First-principles data

Task: estimate the r2SCAN+U result for HgVF4 (space group C2/m) (remark: the magnetic order is undecided).
Answer: magnetic moment 0.28 μB per atom

Task: estimate the r²SCAN result for Na2ZnAu2Te3 (space group P63mc).
Answer: magnetic moment 0.00 μB per atom

Task: estimate the r²SCAN result for Ti3MoSi8 (space group C222).
Answer: magnetic moment 0.00 μB per atom

Task: estimate the r²SCAN result for Ba4S3 (space group Pm-3m).
Answer: magnetic moment 0.00 μB per atom

Task: estimate the r2SCAN+U result for CrNbV2O8 (space group Cm).
Answer: magnetic moment 0.42 μB per atom

Q: What does r2SCAN+rVV10 give for RbK4Cl5 (space group P4/m)?
A: The magnetic moment is 0.00 μB per atom.

Task: estimate the r²SCAN result for Na3CuC4 (space group I-4m2).
Answer: magnetic moment 0.00 μB per atom

Q: What does r²SCAN give for Sr3Sc3(BO3)5 (space group R3)?
A: The magnetic moment is 0.00 μB per atom.

Task: estimate the r²SCAN result for Ba3Fe2IrO9 (space group R3m).
Answer: magnetic moment 0.20 μB per atom

Task: estimate the PBE result for ErAuGe (space group P63mc) (remark: 4f moments left out).
Answer: magnetic moment 0.00 μB per atom

Task: estimate the PBE result for calcite-type iron(III) borate (space group R-3c).
Answer: magnetic moment 0.00 μB per atom

Task: estimate the r²SCAN result for Fe3Rh (space group R-3m).
Answer: magnetic moment 2.40 μB per atom
Experimentally, Fe0.75Rh0.25 (alloy) has a saturation moment per atom of 2.39 μB (0 K).

Task: estimate the r²SCAN result for Pr2ZnO4 (space group C2/m) (remark: 4f moments left out).
Answer: magnetic moment 0.00 μB per atom

Task: estimate the r2SCAN+rVV10 result for Cs2P4S11 (space group C2).
Answer: magnetic moment 0.00 μB per atom

Q: What does r2SCAN+rVV10 give for WSi4ON6 (space group P-6m2)?
A: The magnetic moment is 0.00 μB per atom.

Q: What does r²SCAN give for CaRhAs (space group P213)?
A: The magnetic moment is 0.00 μB per atom.

Q: What does HSE06 give for MgGa2O(BO3)2 (space group C2)?
A: The magnetic moment is 0.00 μB per atom.

Task: estimate the r2SCAN+U result for CrVCl4 (space group P2/m).
Answer: magnetic moment 0.00 μB per atom

Q: What does r²SCAN give for SbCl2F3 (space group Cm)?
A: The magnetic moment is 0.00 μB per atom.

Task: estimate the r²SCAN result for NaFe4Sb12 (space group Im-3).
Answer: magnetic moment 0.00 μB per atom

Task: estimate the r²SCAN result for Cs2BiNpO6 (space group Fm-3m).
Answer: magnetic moment 0.00 μB per atom

Task: estimate the PBE result for LiScZn2Si2 (space group P-3m1).
Answer: magnetic moment 0.00 μB per atom

Q: What does HSE06 give for Ba2HfSnO6 (space group P4/mmm)?
A: The magnetic moment is 0.00 μB per atom.

Q: What does r2SCAN+rVV10 give for Zn(OH)2·3H2O (space group C2)?
A: The magnetic moment is 0.00 μB per atom.

Task: estimate the r²SCAN result for PrSeS (space group P21/c) (remark: 4f moments left out).
Answer: magnetic moment 0.00 μB per atom

Task: estimate the HSE06 result for thallous nitrite (TlNO2) (space group P3121).
Answer: magnetic moment 0.00 μB per atom

Task: estimate the r2SCAN+rVV10 result for hafnium(IV) sulfide (HfS2) (space group P63mc).
Answer: magnetic moment 0.00 μB per atom

Q: What does r2SCAN+rVV10 give for PaOF3 (space group P2/m)?
A: The magnetic moment is 0.00 μB per atom.

Task: estimate the r²SCAN result for indium monoantimonide (InSb).
Answer: magnetic moment 0.00 μB per atom

Q: What does r²SCAN give for huntite-type LuAl3(BO3)4?
A: The magnetic moment is 0.00 μB per atom.

Task: estimate the r2SCAN+rVV10 result for Pb2TeBr2 (space group P-3m1).
Answer: magnetic moment 0.00 μB per atom

Task: estimate the PBE result for Dion–Jacobson CsLa2Ti2NbO10.
Answer: magnetic moment 0.00 μB per atom